| Formula | Symmetry | Method | Result | experimental value |
|---|---|---|---|---|
| Li4Mg2Cd2Bi3Sb | Fmm2 | r2SCAN meta-GGA | density 5.604 g/cm³; mean distance to the nearest neighbour 2.906 Å; lattice constant a 9.587 Å; lattice constant b 9.591 Å; lattice constant c 13.53 Å; mean distance from Bi to its 8 nearest neighbours 2.945 Å | - |
| Sn2ZrS4Te2 | P3m1 | rVV10 | density 4.985 g/cm³; mean distance to the nearest neighbour 2.707 Å; lattice constant a 3.841 Å; lattice constant c 18.57 Å; mean distance from the Sn site to its first shell of neighbours 2.657 Å | - |
| Co$_{3}$FeCr$_{2}$Ta$_{6}$ | Immm, no. 71 | r2SCAN meta-GGA | density 13.62 g/cm³; mean distance to the nearest neighbour 2.648 Å; lattice constant a 4.350 Å; lattice constant b 6.120 Å; lattice constant c 13.03 Å; mean distance from the Fe site to its 8 nearest neighbours 2.664 Å | - |
| CrW3Si8 | C222 | r2SCAN meta-GGA | density 8.841 g/cm³; mean distance to the nearest neighbour 2.532 Å; lattice constant a 7.843 Å; lattice constant b 8.790 Å; lattice constant c 4.512 Å; mean distance from Cr to its 10 nearest neighbours 2.557 Å | - |
| BeS | P4$_{2}$/mnm, no. 136 | r2SCAN meta-GGA | density 2.259 g/cm³; mean distance to the nearest neighbour 2.087 Å; lattice constant a 5.907 Å; lattice constant c 3.460 Å; shortest distance from Be to another atom 2.087 Å | BeS (ZnS type, F-43m): density 2.36 g/cm³ |
| Al$_{2}$Sc$_{3}$N$_{5}$ | R$\bar{3}$m, no. 166 | r2SCAN meta-GGA | density 4.244 g/cm³; mean distance to the nearest neighbour 2.143 Å; lattice constant a 3.067 Å; lattice constant c 37.30 Å; mean distance from the Al site to its 6 nearest neighbours 2.100 Å | - |
| HfGeS4 | I41/a | r2SCAN meta-GGA | density 5.426 g/cm³; mean distance to the nearest neighbour 2.310 Å; lattice constant a 5.928 Å; lattice constant c 13.22 Å; mean distance from the S site to its first shell of neighbours 2.256 Å | - |
| Li$_{2}$RbTeF | P4/mmm, no. 123 | HSE06 hybrid DFT | density 3.468 g/cm³; mean distance to the nearest neighbour 2.631 Å; lattice constant a 4.803 Å; lattice constant c 5.105 Å; mean distance from the Li site to its 2 nearest neighbours 2.402 Å | - |
| Mn2SnO4 | Cmmm | r2SCAN meta-GGA | density 5.486 g/cm³; mean distance to the nearest neighbour 2.114 Å; lattice constant a 6.223 Å; lattice constant b 9.013 Å; lattice constant c 3.158 Å; mean distance from the O site to its first shell of neighbours 2.183 Å | - |
| Hf3SSe3Te2 | P3m1 | r²SCAN+rVV10 | density 7.371 g/cm³; mean distance to the nearest neighbour 2.687 Å; lattice constant a 3.797 Å; lattice constant c 19.11 Å; mean distance from the Hf site to its 6 nearest neighbours 2.719 Å | - |
| Ga2NP | P-4m2 | r2SCAN meta-GGA | density 4.992 g/cm³; mean distance to the nearest neighbour 2.125 Å; lattice constant a 3.551 Å; lattice constant c 9.729 Å; mean distance from the Ga site to its 4 nearest neighbours 2.161 Å | - |
| SrY2Se4 | Fd-3m | r2SCAN meta-GGA | density 4.266 g/cm³; mean distance to the nearest neighbour 2.892 Å; lattice constant a 12.19 Å; mean distance from the Y site to its 6 nearest neighbours 2.884 Å | SrY2Se4 (CaFe2O4 type, Pnma): density 5 g/cm³ (X-ray density) |